Calculated properties

At the HSE06 + spin-orbit coupling level, conduction electrons in ScCuSrTe₂S (Cmcm) shows a Seebeck coefficient at 600 K (doping 1e+18 per cm³) of -491 μV/K, a Seebeck coefficient at 600 K (doping 1e+19 per cm³) of -296 μV/K and a Seebeck coefficient at 600 K (doping 1e+20 per cm³) of -126 μV/K.
According to HSE06 + spin-orbit coupling, electrons in Sr4HfO6 (R-3c) has a Seebeck coefficient at 600 K (doping 1e+18 per cm³) of -755 μV/K, a Seebeck coefficient at 600 K (doping 1e+19 per cm³) of -557 μV/K, a Seebeck coefficient at 600 K (doping 1e+20 per cm³) of -358 μV/K and a Seebeck coefficient at 600 K (doping 1e+21 per cm³) of -159 μV/K.
According to HSE06 + spin-orbit coupling, conduction electrons in HP2-SiS₂ has a Seebeck coefficient at 600 K (doping 1e+18 per cm³) of -610 μV/K, a Seebeck coefficient at 600 K (doping 1e+19 per cm³) of -412 μV/K, a Seebeck coefficient at 600 K (doping 1e+20 per cm³) of -217 μV/K and a Seebeck coefficient at 600 K (doping 1e+21 per cm³) of -56 μV/K.
At the HSE06 + spin-orbit coupling level, conduction electrons in Rb₂Te₅ (rubidium telluride) (C2/m) shows a Seebeck coefficient at 600 K (doping 1e+18 per cm³) of -627 μV/K, a Seebeck coefficient at 600 K (doping 1e+19 per cm³) of -430 μV/K, a Seebeck coefficient at 600 K (doping 1e+20 per cm³) of -239 μV/K and a Seebeck coefficient at 600 K (doping 1e+21 per cm³) of -72 μV/K.
According to r2SCAN + spin-orbit coupling, free holes in MgZrO₃ (magnesium zirconium oxide) (R3̄) has a Seebeck coefficient at 600 K (doping 1e+18 per cm³) of 868 μV/K, a Seebeck coefficient at 600 K (doping 1e+19 per cm³) of 669 μV/K, a Seebeck coefficient at 600 K (doping 1e+20 per cm³) of 471 μV/K and a Seebeck coefficient at 600 K (doping 1e+21 per cm³) of 272 μV/K.
According to HSE06 + spin-orbit coupling, free holes in Nb₂Cs₅S₄Cl₉ (Immm) has a Seebeck coefficient at 600 K (doping 1e+18 per cm³) of 689 μV/K, a Seebeck coefficient at 600 K (doping 1e+19 per cm³) of 490 μV/K, a Seebeck coefficient at 600 K (doping 1e+20 per cm³) of 290 μV/K and a Seebeck coefficient at 600 K (doping 1e+21 per cm³) of 69 μV/K.
At the HSE06 + spin-orbit coupling level, conduction electrons in Cd₂OTe (I4̄2d) shows a Seebeck coefficient at 600 K (doping 1e+18 per cm³) of -252 μV/K and a Seebeck coefficient at 600 K (doping 1e+19 per cm³) of -115 μV/K.
At the r2SCAN + spin-orbit coupling level, conduction electrons in maximum microcline (AlKSi₃O₈) shows a Seebeck coefficient at 600 K (doping 1e+18 per cm³) of -496 μV/K, a Seebeck coefficient at 600 K (doping 1e+19 per cm³) of -300 μV/K and a Seebeck coefficient at 600 K (doping 1e+20 per cm³) of -125 μV/K.
According to HSE06 + spin-orbit coupling, free holes in Hf₃GeO₈ (I4̄2m) has a Seebeck coefficient at 600 K (doping 1e+18 per cm³) of 802 μV/K, a Seebeck coefficient at 600 K (doping 1e+19 per cm³) of 604 μV/K, a Seebeck coefficient at 600 K (doping 1e+20 per cm³) of 407 μV/K and a Seebeck coefficient at 600 K (doping 1e+21 per cm³) of 222 μV/K.
According to r2SCAN + spin-orbit coupling, electrons in TaMnCoAl (F-43m) (remark: The undoped crystal's own electrons and holes change the coefficient by 10 μV/K or more up to 10¹⁹ per cm³ at 600 K and up to 10²⁰ at 900 K, and the second set's often at heavier doping and lower temperature too. Those values, of which some even have their sign reversed, hang on the gap, and on giving electrons and holes the same relaxation time. HSE06 gives these bands a gap of 1.33 eV) has a Seebeck coefficient at 600 K (doping 1e+18 per cm³) of 53 μV/K, a Seebeck coefficient at 600 K (doping 1e+19 per cm³) of -300 μV/K, a Seebeck coefficient at 600 K (doping 1e+20 per cm³) of -426 μV/K and a Seebeck coefficient at 600 K (doping 1e+21 per cm³) of -248 μV/K.
At the HSE06 + spin-orbit coupling level, holes in Y3AsO7 (Cmcm) shows a Seebeck coefficient at 600 K (doping 1e+18 per cm³) of 657 μV/K, a Seebeck coefficient at 600 K (doping 1e+19 per cm³) of 459 μV/K, a Seebeck coefficient at 600 K (doping 1e+20 per cm³) of 266 μV/K and a Seebeck coefficient at 600 K (doping 1e+21 per cm³) of 105 μV/K.
According to HSE06 + spin-orbit coupling, electrons in Na14Cd2O9 (P-3) has a Seebeck coefficient at 600 K (doping 1e+18 per cm³) of -456 μV/K, a Seebeck coefficient at 600 K (doping 1e+19 per cm³) of -262 μV/K and a Seebeck coefficient at 600 K (doping 1e+20 per cm³) of -100 μV/K.